Computed values

the decomposition of adsorbed CH3 to adsorbed CH2 and adsorbed H on the nitrogen-terminated (10-11) face of ε-TaN was studied in RPBE//rev-vdW-DF2 (remark: not checked against measurements), where its reaction energy (each species adsorbed separately) equals -0.40 eV.

a slab model of the orthorhombic Pca21 ZrO2 (010) surface (free-standing, 6 cation layers) (biaxially strained by -3%, bare surfaces, polar axis [001]) was studied in r²SCAN+rVV10 (remark: not checked against measurements), where its effective coordination number in cation layer 1 (counted from the face with the higher vacuum level) equals 4.8, its effective coordination number in cation layer 2 (counted from the face with the higher vacuum level) equals 5.7, its effective coordination number in cation layer 3 (counted from the face with the higher vacuum level) equals 6.9, its effective coordination number in cation layer 4 (counted from the face with the higher vacuum level) equals 6.9, its effective coordination number in cation layer 5 (counted from the face with the higher vacuum level) equals 6.0 and its effective coordination number in cation layer 6 (counted from the face with the higher vacuum level) equals 5.0.

Within r²SCAN on r²SCAN+rVV10 geometries, a C atom (bonded to 2 O and C, and to Si of the surface) of intact adsorbed CF3COOH on bare Si(100) p(2×2) surface with tilted dimers (adsorbed at an areal density of 0.85/nm²) (remark: at best metastable, as a reacted form is lower) is found to have a Bader charge of C (ground state) of 0.60 e, a Bader charge of C (with the core hole, counting its charge) of -0.17 e and an adsorbate's gain of Bader electrons with the core hole (which overstates the charge transfer) of 0.36.

Within scalar-relativistic r²SCAN, an isolated pair of neutral S and Ag atoms (lowest electronic state found, positive if the Ag end is positive) is found to have a dipole moment (1.2 Å apart) of 1.23 D, a dipole moment (1.3 Å apart) of 1.64 D, a dipole moment (1.4 Å apart) of 2.03 D, a dipole moment (1.5 Å apart) of 2.39 D, a dipole moment (1.6 Å apart) of 2.73 D and a dipole moment (1.8 Å apart) of 3.33 D.

Within ωB97M-V/C-PCM//B3LYP-D4 with no outer waters, [MnCl(H2O)5]²⁺ + Cl⁻ = [MnCl2(H2O)4]⁺ + H2O in aqueous solution (remark: the same calculation in ωB97M-V/SMD missed its lab check) is found to have a log10 of the binding constant at 25 °C of 14.6.

Within PBE0-D3(BJ)/SMD//B3LYP-D4, the aqueous cleavage of the Y-O bond of YF2(H2O)-OY(OH)2(H2O) (a cluster model of Y2O3) by HF2⁻ (3 further explicit waters, etchant at 1 mol/L, a path on which the metal first binds the new group) (remark: this method missed its lab check; includes the metal's uptake of water; the metal may hold too few waters; forms with a further bridge, which can be much lower, were left out) is found to have a Gibbs energy of the reactant complex relative to the separated reactants (25 °C) of -75.0 kJ/mol, a Gibbs energy of the first transition state relative to the separated reactants (Y-F forms, 25 °C) of -46.7 kJ/mol, a Gibbs energy of the first intermediate relative to the separated reactants (with the bond whole and a new group other than water on the metal, 25 °C) of -101.1 kJ/mol, a Gibbs energy of the second transition state relative to the separated reactants (Y-F forms, 25 °C) of -70.2 kJ/mol, a Gibbs energy of the second intermediate relative to the separated reactants (with the bond whole and a new group other than water on the metal, 25 °C) of -112.4 kJ/mol and a Gibbs energy of the product complex relative to the separated reactants (25 °C) of -82.7 kJ/mol.

The band of the bend of OH bonded to two Al (one mode per cell) at the reacting site after the step O-H* + SiH3(NSi2H6) → O-SiH3* + disilazane on hydroxyl-covered (0001) face of alpha-Al2O3 with 15.3 bridged OH groups/nm² (1.4 nm² supercell) was studied in rev-vdW-DF2 (remark: not checked against measurements; the product may have lower forms), where its infrared intensity (per cell, field normal to the surface) equals 5.0 km/mol.

Be on Si's site next to interstitial H in 4H-SiC (P63mc) (4H polytype, charge -1, nearly C3v symmetry, local vibrational mode: the 3rd highest of 4, in a phonon gap) was studied in r2SCAN (remark: its lab check passed, but had no case like this), where its harmonic wavenumber equals 680 cm-1, its harmonic wavenumber (D in place of the defect's H) equals 669 cm-1 and its harmonic wavenumber (¹³C in place of ¹²C at a C 1.07 Å from the defect's H) equals 668 cm-1.

c-CeO2(111) (fluorite, Fm-3m, free-standing slab, 6 cation layers) (clean surface) was studied in r²SCAN+rVV10 (remark: this method missed its lab check), where its change from the bulk in the spacing between cation layers 1 and 2 (counted from the surface, mean of both faces) equals -0.7 %, its change from the bulk in the spacing between cation layers 2 and 3 (counted from the surface, mean of both faces) equals 0.1 % and its change from the bulk in the spacing between cation layers 3 and 4 (counted from the surface, mean of both faces) equals 0.0 %.

Within r²SCAN with half a core hole, an O atom (neighbours Ga at 1.85 Å (which has 4 O), Zn at 2.01 Å (4 O), Zn at 2.04 Å (3 O), Zn at 2.29 Å (4 O); 3.11 Å from the defect) at an O vacancy (charge 0; the missing O was bonded to 1 In and 2 Zn; nearest metals Zn at 1.6 Å, Zn at 1.7 Å, In at 1.9 Å, Zn at 3.0 Å and Zn at 3.0 Å) in amorphous phase of In-Ga-Zn-O with 1:3:6 cation stoichiometry (broadened by 1 eV, energy scale aligned to the experimental peak of ZnO) (remark: not checked against measurements; a learned potential made the glass) is found to have a peak cross-section of the O K-edge absorption (1st of 2 peaks) of 1.26 Mb and a peak cross-section of the O K-edge absorption (2nd of 2 peaks) of 0.66 Mb.

ZrO2:(Lu,Nb) in the polar Pca2₁ phase, on 6.25% and 6.25% of cation sites respectively (stress-free, one Zr28Lu2Nb2O64 SQS, monodomain, 1 = long axis, 3 = polarization direction with fluorite as the nonpolar reference) was studied in LDA (remark: not checked against measurements), where its piezoelectric constant d33 equals -3.4 pm/V, its piezoelectric constant d31 equals -1.1 pm/V, its piezoelectric constant d32 equals -2.8 pm/V, its piezoelectric constant d15 equals -2.1 pm/V, its piezoelectric constant d24 equals 9.5 pm/V and its piezoelectric constant d33,f of a clamped film (along c) equals -4.77 pm/V.

Within r2SCAN, an Al_{Zr}-C_{O} pair in HfZrO4 (Pc, #7) (polar orthorhombic phase, Hf and Zr in alternate (001) planes, charge +3, on the O site with 2 Zr at 2.04 to 2.16 Å and 1 Hf at 2.13 Å, atom: O with 1 C at 1.29 Å, 1 Zr at 2.17 Å and 1 Hf at 2.46 Å, 1.3 Å from the defect) is found to have a Bader charge of O (ground state) of -1.28 e and a change in the Bader charge of O (from the perfect crystal) of 0.04 e.

Within r²SCAN ΔSCF on r²SCAN+rVV10 geometries, a surface O atom (bonded to H and Ga, and to Ti of the adsorbate; 0.9 Å below the adsorbate-free surface's top heavy atom) beside the adsorbed product of the step O-H* + TiCl4 → O-TiCl3* + HCl on amorphous InGaZnO4 with a surface OH density of 6.9 nm⁻² (adsorbed at an areal density of 0.86/nm²) (remark: its lab check passed, but had no case like this; one small patch, and a learned potential made the glass; the surface is metastable, as it has a lower form; the product may have lower forms) is found to have a core-level O 1s binding energy (from the vacuum level of the adsorbate-free surface, calibrated to one measured line) of 537.00 eV, a core-level O 1s binding-energy shift (relative to the substrate's own line) of 2.45 eV, an initial-state part of the O 1s shift (relative to the substrate's own line) of 1.34 eV and a final-state (screening) part of the O 1s shift (relative to the substrate's own line) of 1.11 eV.

Within HSE06 + Boltzmann transport with a constant relaxation time, W (r²SCAN geometry) (remark: the same calculation in r2SCAN missed its lab check on Hall coefficients for a constant mean free path; the mean Hall coefficient's sign depends on the scattering that is assumed) is found to have an ordinary weak-field Hall coefficient at 295 K (negative if electron-like) of -0.262 ×10⁻¹⁰ m³/C.

A C_{N}-V_{N} pair in AlN (charge +1, spin 1/2, about Cs symmetry, nucleus: Al with 2 N at 1.84 Å and 1 C at 1.85 Å, 3.47 Å from the atom with the most spin) was studied in r²SCAN on HSE06 geometries, where its quadrupole coupling eQVzz/h of ²⁷Al equals 26.9 MHz and its net spin on the atom (in its Voronoi cell) equals 0.047 electrons.

Within ωB97M-V/SMD//B3LYP-D4 with no outer waters, the aqueous equilibrium [MoO3(OH)]⁻ + H3PO4 + H2O ⇌ [MoO2(HPO4)(OH)(H2O)2]⁻ (ligand, in any protonation state: phosphate) (remark: not checked against measurements, and ωB97M-V/SMD's mean absolute error on binding constants is 8.1 log units) is found to have a log10 of the equilibrium constant at 25 °C of 0.7 and a standard Gibbs energy of reaction at 25 °C of -4.0 kJ/mol.

Within B3LYP-D4/C-PCM, the second transition state of Ge-O bond breaking during aqueous etching of GeO2 with HF (modeled by the GeCl3-OGeH3 cluster) (3 further explicit waters, etchant at 1 mol/L, associative path; at this point: Ge-O forms and H transfer) is found to have a Ge-O distance (bond to the leaving group) of 1.826 Å, a magnitude of the imaginary frequency of 39 cm-1, a Ge-O distance (forming bond) of 2.935 Å and an angle between the forming bond and the bond to the leaving group of 73 degrees.

Within HSE06 on r²SCAN geometries, a Zn atom (bonded to 4 O at 1.91 to 2.00 Å) (the lower in coupling of 2 such) in amorphous phase of In-Ga-Zn-O with 4:2:3 cation stoichiometry (defect-free, melt-quenched sample 3) (remark: such values missed their lab check; a learned potential made the glass; the sign means little, as η is near 1) is found to have a quadrupole coupling C_Q of ⁶⁷Zn of 13.3 MHz.

SiH2(NHtBu)2 adsorbed on amorphous SiO2 with 4.1 OH per nm² (molecularly adsorbed at 0.69 per nm²) was studied in r²SCAN+rVV10 (remark: this method missed its lab check; one small patch, and a learned potential made the glass; the surface is metastable, as it has a lower form), where its adsorption energy (negative if bound) equals -1.23 eV.

Within r2SCAN, a free-standing 1.88 nm thick (110) film of Nb (Im-3m) (8 atomic layers, 300 K, current along [001]) (remark: not checked against measurements) is found to have a ballistic conductance per width (Fermi level shifted by -0.2 eV) of 44.1 G₀/nm, a ballistic conductance per width (Fermi level shifted by -0.1 eV) of 40.9 G₀/nm, a ballistic conductance per width (Fermi level shifted by +0.1 eV) of 39.2 G₀/nm and a ballistic conductance per width (Fermi level shifted by +0.2 eV) of 36.7 G₀/nm.

Within LAK ΔSCF on r²SCAN geometries, an O atom (neighbours Ga at 1.84 Å (which has 4 O), Zn at 1.94 Å (4 O), Zn at 1.94 Å (4 O); 2.58 Å from the defect) at an O vacancy holding one H (charge -1; as H on metal; the missing O was bonded to 1 In and 2 Zn; nearest metals Zn at 1.9 Å, Zn at 2.3 Å, Zn at 2.9 Å, In at 2.9 Å and Zn at 3.3 Å) in amorphous phase of In-Ga-Zn-O with 1:1:2 cation stoichiometry (remark: not checked against measurements; a learned potential made the glass; it may ionize in a larger cell; metals trap two of the electrons, and in HSE06 such forms are almost never as stable as charge +1; includes a lasting rearrangement of the glass; without the cell's charged background, about 0.2 eV higher per unit of positive charge) is found to have a core-level O 1s binding-energy shift (relative to its element's mean in the defect-free film) of 0.46 eV.

Within PBEsol ΔSCF on r²SCAN+rVV10 geometries, a Cl atom (bonded to Mo, and to Ru of the surface; one of 2 alike) of intact adsorbed MoO2Cl2 on Ru(0001) with a quarter monolayer of atomic oxygen adsorbed at hcp hollows in a (2×2) arrangement (adsorbed at an areal density of 0.99/nm²) (remark: not checked against measurements; at best metastable, as a reacted form is lower) is found to have a core-level Cl 2p3/2 binding-energy shift (relative to Cl bonded to Mo in gaseous MoO2Cl2, after adding the adsorbate-free surface's work function) of -2.82 eV.

a wurtzite-phase GaN(0001) layer between two rhodium (111) contacts held at the same potential (8 cation monolayers numbered in the direction of the polarization, single-domain state, abrupt contacts to face-centred cubic Rh strained onto the film) was studied in r²SCAN+rVV10 (remark: not checked against measurements), where its out-of-plane polar cation-anion offset in cation plane 7 equals 0.64 Å and its out-of-plane polar cation-anion offset in cation plane 8 equals 0.70 Å.

Within PBE0-D3(BJ)//ωB97X-D3(BJ), the gas-phase dissociative ionization e⁻ + MoO2(acac) → MoO2 + acac⁺ (rearranged) + 2 e⁻ (acac: acetylacetonato) (remark: not checked against measurements) is found to have a thermochemical threshold energy at 0 K of 13.54 eV.